First-principles data

crystal; symmetry; method; shear modulus G [GPa]; Young's modulus [GPa]
Cu3Ga2Al3; R3m; r²SCAN; 63; 158
W₃TiMgN₆; P3̄1m; r²SCAN; 179; 438